Calculations on the etch step (*Si)2(*SiH)SiF + HF(g) → (*Si)(*SiH)SiF2 + *SiH (HF breaking the Si-Si back bond; biaxially strained by -2%) on H/Si(100)-(2×1) with H-Si-Si-H dimers (supercell cross-section 1.14 nm²) with r²SCAN+rVV10 (remark: this method missed its lab check on barriers) yield an activation barrier (from the adsorbed state) of 1.59 eV, a transition-state energy (relative to the separated reactants) of 1.20 eV and a reverse barrier of 1.99 eV.
With RPBE//r²SCAN+rVV10, we obtain for the reaction Cl* + H* → HCl(g) (recombinative desorption) with one atom from each of two neighbouring top atoms that aren't dimerised (GeH-Cl and GeH-H) on otherwise H-covered Ge(001)-2×1 under +1.5% in-plane strain (periodic surface cell, 2.64 nm²) (remark: r2SCAN+rVV10 missed its lab check on barriers; a lower path may exist) an activation barrier of 1.70 eV and a reverse barrier (from the adsorbed products) of 1.47 eV.
Calculations on the reaction SiMe3(NMe2) → C5H14NSi* + H* (by C-H scission, with the H going to the surface's N; SiMe3(NMe2) = (dimethylamino)trimethylsilane) on bare TiN(100) (1.16 nm² cell) with rev-vdW-DF2//r²SCAN+rVV10 (remark: r2SCAN+rVV10 missed its lab check on barriers) yield an activation barrier (from the adsorbed state) of 1.11 eV and a transition-state energy (relative to the separated reactants) of 0.13 eV.
With ωB97M-V//r²SCAN+rVV10 with a CCSD(T) cluster correction, we obtain for the reaction O-H* + SiMe3(OMe) + H2O → O-SiMe3* + MeOH + H2O (first ligand exchange) on α-cristobalite SiO2(101) surface with a single-silanol density of 4.9 nm⁻² (periodic surface cell, 1.63 nm²) (remark: r2SCAN+rVV10 missed its lab check on barriers) an activation barrier (from the adsorbed state) of 1.50 eV, a transition-state energy (relative to the separated reactants) of 0.00 eV and a reverse barrier (from the adsorbed products) of 1.49 eV.
With RPBE//r²SCAN+rVV10, we obtain for the etch step *CoCl + *Cl → CoCl2(g) (the Co is an adatom, and takes Cl from the terrace) on Co(0001) with 7.1×10¹⁴ Cl/cm² on its terrace (0.84 nm^2 surface supercell) (remark: not checked against measurements) an activation barrier of 0.10 eV.
With r²SCAN+rVV10, we obtain for the reaction BH3(g) → BH2* + H* (dissociative adsorption; BH2 goes to the Ge atom and H to the Si atom) at the two atoms of one dimer (bare Si and bare Ge) on otherwise H-covered Si(001) with a (2×1) reconstruction (periodic surface cell, 2.36 nm²) (remark: this method missed its lab check on barriers) an activation barrier (from the adsorbed state) of 0.07 eV and a transition-state energy (relative to the separated reactants) of -1.94 eV.
Calculations on the reaction C6H6N* + H* → aniline at a full inhibitor layer of aniline (bound by aniline + OH* → C6H6N* + H2O; 4.5 per nm²) on amorphous Al2O3 with 7.2 OH per nm² (1.11 nm² cell) with optB88-vdW//r²SCAN+rVV10 (remark: r2SCAN+rVV10 missed its lab check on layers' densities and losses; one patch of a glass that a learned potential made; the slab has a lower form) yield an activation barrier of 0.16 eV, a reaction energy (to the adsorbed products) of -0.52 eV, a reaction energy (to the separated products) of 1.31 eV and a desorption energy of the gaseous product of 1.83 eV.
With rev-vdW-DF2//r²SCAN+rVV10, we obtain for the reaction MoCl5 → MoCl4* + Cl* at a full inhibitor layer of (dimethylamino)trimethylsilane (bound by SiMe3(NMe2) → SiC5H14N* + ½ H2; 2.0 per nm²) on bare W(110) (1.48 nm² cell) (remark: not checked against measurements; from a constrained structure, not a true saddle; its electronic state is in doubt; the inhibitors move aside, over an unknown barrier) an activation barrier (from the adsorbed state) of 0.19 eV.
With r²SCAN+rVV10, we obtain for the etch step (*N)3SiF + HF(g) + NH3(g) → (*N)2SiF2 + *NH + NH3(g) (HF breaking the Si-N back bond, with NH3 as the proton's relay) on non-crystalline Si3N4 with surface concentrations [NH2] = 4.3 nm⁻² and [NH] = 4.3 nm⁻² (at the Si atom initially bonded to one F (1.61 Å) and three N (1.74, 1.74, 1.75 Å), 1.74 Å bond cleaved, 1.16 nm² surface cell) (remark: this method missed its lab check on barriers; a higher saddle may lie on the way; its edge-sharing tetrahedra may be unusually reactive; one patch of a glass that a learned potential made; one site of one small amorphous model; the surface is metastable, as it has a lower form) an activation barrier (from the adsorbed state) of 2.11 eV, a transition-state energy (relative to the separated reactants) of 0.62 eV and a reverse barrier (from the adsorbed products) of 2.11 eV.
With r²SCAN+rVV10, we obtain for the reaction OH* + H2 → H* + H2O on Cu2O(100) with a bridging OH density of 5.6 nm⁻², as a model of the native oxide on Cu (simulation cell cross-section 1.43 nm²) (remark: this method missed its lab check on barriers) an activation barrier (from the adsorbed state) of 1.02 eV and a transition-state energy (relative to the separated reactants) of 0.94 eV.
With r²SCAN+rVV10, we obtain for the reaction N-AlMe2* + NH3 + NH3 → N-AlMe(NH2)* + CH4 + NH3 (co-reactant's ligand exchange; following N-H* + AlMe3 → N-AlMe2* + CH4; the grafted Al is bonded to one N and one NH2 of the surface) on AlN(10-10) with full NH2 coverage of the surface Al sites and full H coverage of the surface N sites (one per site) (periodic surface cell, 0.93 nm²) (remark: this method missed its lab check on barriers; a higher saddle may lie on the way) an activation barrier (from the adsorbed state) of 1.98 eV, a transition-state energy (relative to the separated reactants) of 1.18 eV and a reverse barrier (from the adsorbed products) of 2.53 eV.
Calculations on the reaction [C2H3O2]* + Hf(OtBu)4 → OtBu* + [C2H3O2]Hf(OtBu)3* (Hf(OtBu)4 = tetrakis(tert-butoxo)hafnium) at a full inhibitor layer of acetic acid (bound by AcOH + OH* → C2H3O2* + H2O; 6.7 per nm²), less one molecule per cell, on amorphous HfO2 with 6.7 OH/nm² (simulation cell cross-section 1.19 nm²) with optB88-vdW//r²SCAN+rVV10 (remark: not checked against measurements; crowded by its periodic images; from a constrained structure, not a true saddle; one patch of a glass that a learned potential made; other bonds change too) yield an activation barrier (from the adsorbed state) of 1.80 eV.
With HSE06-D3(BJ)//r²SCAN+rVV10, we obtain for the reaction O-H* + HfCp(OMe)3 → O-Hf(C5H5)(OMe)2* + MeOH (HfCp(OMe)3 = (cyclopentadienyl)trimethoxohafnium) on amorphous TiO2 with 4.1 OH/nm² (simulation cell cross-section 1.46 nm²) (remark: r2SCAN+rVV10 missed its lab check on barriers; one patch of a glass that a learned potential made) an activation barrier (from the adsorbed state) of 0.43 eV and a transition-state energy (relative to the separated reactants) of -1.82 eV.
With r²SCAN+rVV10, we obtain for the etch step *MoCl2 + *Cl → MoCl3(g) (the Mo is an adatom, and takes Cl from the terrace) on Mo(110) with 0.9×10¹⁴ Cl/cm² on its terrace (1.12 nm^2 surface supercell) (remark: not checked against measurements; other bonds change too) an activation barrier of 1.08 eV and a reverse barrier (from the adsorbed products) of 0.43 eV.
Calculations on the reaction Si-H + H2 → Si-H + H2 of one molecule with one Si-H bond in amorphous SiC:H with a hydrogen content of 42 at.% (simulation cell Si40C44H60) (at the bond site of the lowest-energy saddle point identified) with PBE0-D3(BJ) on r²SCAN+rVV10 geometries (remark: barely checked against measurements; the glass is a bond-switching model; probably about 0.2 eV too low, to judge by coupled cluster on molecules) yield an activation barrier (from the molecule's lowest state beside the bond) of 2.35 eV.
Calculations on the reaction HfCl4 → HfCl3* + Cl* (dissociative adsorption) on bare Ir(111) (1.02 nm² cell) with RPBE//r²SCAN+rVV10 (remark: r2SCAN+rVV10 missed its lab check on barriers; the saddle may be that of another motion) yield an activation barrier (from the adsorbed state) of 0.47 eV, a transition-state energy (relative to the separated reactants) of 0.56 eV, a reverse barrier of 0.29 eV and an overall barrier (largest rise from any state to a later one) of 0.56 eV.